SeO2 (space group P4_12_12, #92) was studied in r2SCAN+rVV10, where its ΔHf equals -0.7 eV/atom. In the lab, SeO2 (P42/mbc) shows a formation enthalpy of -225.35 kJ/mol (298 K). PdSbPo (space group P213) was studied in r²SCAN, where its ΔHf equals -0.3 eV/atom. Within r2SCAN+rVV10, TlPN2 (space group I-42d, #122) is found to have a ΔHf of -0.2 eV/atom. SrPbHf2O6 (space group Imm2, #44) was studied in HSE, where its ΔHf equals -3.0 eV/atom. Ba5Nb8O18 (space group P4/mmm, #123) was studied in r²SCAN, where its ΔHf equals -3.0 eV/atom. ordered Sn0.5Ge0.5O2 (space group I-4, #82) was studied in HSE, where its ΔHf equals -1.5 eV/atom. Within r²SCAN, Zr6OsBi2 (space group I4/mmm) is found to have a ΔHf of -0.3 eV/atom. α-FeO(OH) was studied in r2SCAN+U, where its ΔHf equals -1.5 eV/atom. In the lab, it shows a formation enthalpy of -133.85 kcal/mol, or -1.4511 eV/atom (goethite, 298 K). Within GGA-PBEsol, PbBeSiO4 (space group Cc, #9) is found to have a ΔHf of -2.4 eV/atom. ordered Na2.5Li0.5Sn (space group I-42d, #122) was studied in r²SCAN, where its ΔHf equals -0.2 eV/atom. Within r2SCAN+rVV10, Sr2TlN (space group Cmcm, #63) is found to have a ΔHf of -0.7 eV/atom. Within r²SCAN, NbMoO5(OH) (space group P1, #1) is found to have a ΔHf of -2.2 eV/atom.